First-principles data

At the HSE06 level, Ti₂Si₅C₇ (#160) shows a calculated widest gap near the Fermi level of 1.717 eV and a calculated gap between filled and empty levels of 1.717 eV.
According to BEEF-vdW, a slab cut parallel to the (11-20) plane of SrAl (thickness ≈ 9 Å, Ga substituted for the outermost Al) has a work function of 3.26 eV.
At the PBEsol level, Y substituting for Ba in Ba2CuO3 (Immm) (25% Y) shows a density of states within about 0.4 eV of the Fermi level of 0.255 states/eV per atom.
According to r2SCAN+SOC, Hf substituting for Sc in ScGaAl (P-6m2) (1 in 12) has a density of states within about 0.4 eV of the Fermi level of 0.336 states/eV per atom.
According to r2SCAN, Zr₅Ni₂Pt (#115) has a formation energy of -0.32 eV/atom.
At the r2SCAN level, tetragonal spinel ZnV₂O₄ (remark: doubtful: the run may have ended in a false, metastable or unconverged electronic or spin state) shows a density of states within about 0.4 eV of the Fermi level of 0.448 states/eV per atom.
At the r2SCAN level, Ga₇P₃As₂Sb₂ (#8) shows a formation energy of -0.38 eV/atom.
At the r2SCAN level, MgNi₂P₂ (#139) shows a volume of 13.1 Å³/atom.